Calculated properties

Formula; Symmetry; Case; Theory; DOS within ~0.4 eV of E_F [states/eV per atom]
PdRuSi4; R-3m, No. 166; Si-site As (As_{Si}) (10-fold site), x_As = 6.25%; PBEsol; 0.328